First-principles data

| crystal | symmetry | theory | incompressibility [GPa] |
|---|---|---|---|
| Hf2NbC3 | P-3m1 | PET-OMat-S (machine-learned potential) | 246 |